- TiAl<sub>2</sub>Si [I-4m2, no. 119]: DFT-r2SCAN (remark: doubtful) ρ(300 K) 34.3 μΩ cm
- Zr<sub>2</sub>AlO [P6<sub>3</sub>/mmc, no. 194]: DFT-PBEsol ρ(300 K) 86.8 μΩ cm
- ω-zirconium: DFT-r2SCAN ρ(300 K) 42.0 μΩ cm [measured: Zr (P63/mmc): resistivity = 42.4 μΩ cm (295 K)]
- Zr<sub>3</sub>Sn [Pmmn, no. 59]: DFT-PBEsol ρ(300 K) 88.8 μΩ cm
- Sr<sub>2</sub>AgZn [Amm2, no. 38]: DFT-r2SCAN ρ(300 K) 24.5 μΩ cm
- W<sub>5</sub>Mo [P4/mmm, no. 123]: DFT-PBEsol ρ(300 K) 5.5 μΩ cm
- Ta<sub>3</sub>Ge<sub>4</sub>Si<sub>2</sub> [C222, no. 21]: DFT-r2SCAN ρ(300 K) 47.1 μΩ cm
- VNb3CN3 [P3m1]: DFT-r2SCAN ρ(300 K) 31.8 μΩ cm